HISS gives Ti3N (No. 167) an atomic volume of 13.4 Å³/atom.
MACE-MPA-0 (machine-learned potential) predicts that Zr4Au (I4/mmm) has an atomic volume of 22.0 Å³/atom.
r²SCAN0 predicts that RbMgSbCl6 (No. 149) has an atomic volume of 31.5 Å³/atom.
SCAN predicts that CaMgO2 (P4/nmm) has an atomic volume of 12.5 Å³/atom.
HSE12 predicts that GaB2N3 (P3m1) has an atomic volume of 7.5 Å³/atom.
GFN1-xTB (tight binding) predicts that Sn7Ge4Si (P3m1) (+2.4% biaxial strain in the (0001) plane) has an atomic volume of 30.0 Å³/atom.
r2SCAN gives NaYF4 (No. 123) an atomic volume of 13.0 Å³/atom.
HSE03+SOC predicts that Hf2ZrTi3N6 (No. 12) (uniaxial strain ∥ [100]: -1.6%) has an atomic volume of 10.5 Å³/atom.